According to r²SCAN, 4H-SiC (space group P6₃mc) with 0.781% of the C atoms replaced by In (3.8×10²⁰ cm⁻³) (periodic array of neutral dopants, site beside 4 Si (hexagonal), at the undoped r2SCAN lattice, site symmetry 3m, no spin-orbit coupling) (remark: not checked against measurements; another form is close in energy, and other methods may prefer it) has a share of the conduction band edge on In of 2.1 % and a spin splitting of the conduction band edge (minority minus majority) of 0.007 eV.